DFT results

CsRbV2N4 (space group F-43m)
functional: PBE0+SOC
remark: doubtful: it includes the strain energy of another functional's geometry
excess enthalpy over a mechanical mixture of I-42d RbVN2 and I-42d CsVN2: -0.784 meV/atom